Calculated properties

a mean-field microkinetic model on r2SCAN+rVV10//rev-vdW-DF2 (worse than guessing on published processes) gives thermal ALD of Ru on Ru(10-11) from Ru(PhEt)(chd), then H2O (doses: 10 Pa for 2 s then 100 Pa for 10 s, with 5 s purges, PhEt: ethylbenzene, chd: 1,3-cyclohexadiene) (remark: this model missed its lab check; the model has no sink for the precursor's carbon, so any that stays limits growth; no growth of Ru, with solid RuO2 favoured; that may be false, as this functional puts deposition too far uphill) a net Ru growth per cycle (300 °C) of 0.00 atoms/nm².